Simulation summary

BiSbSe3 (space group Cm) by PET-OMat-S+D3(BJ) (machine-learned potential) → min. optical phonon freq. at Γ (imag. as negative) 46.71 cm⁻¹
AgTe3 (space group Im-3m), -1.5% uniaxial strain along [111] by DFT (PBE) → total energy per atom referenced to zero strain 0.733 meV/atom, stress along the uniaxial loading direction (positive for tension) -0.538 GPa